PtLa2 (#36); DFT (r2SCAN); per-atom electron population of the occupied La(5d) states 2.2; band center ε_5d − EF of occupied La states -1.79 eV; per-atom electron population of the occupied La(4f) states 0.2; band center ε_4f − EF of occupied La states -1.98 eV; per-atom electron population of the occupied Pt(5d) states 8.9; band center ε_5d − EF of occupied Pt states -3.54 eV
BaPd4Ag8 (I4/mmm); DFT (r2SCAN); partial DOS of Ba 5d states at EF per eV and Ba atom 0.29; partial DOS of Pd 4d states at EF per eV and Pd atom 0.25; partial DOS of Ag 4d states at EF per eV and Ag atom 0.041